DFT results

vacancy-ordered double perovskite Cs2TeCl6
functional: r2SCAN+rVV10
average electron effective mass: 0.64 m_0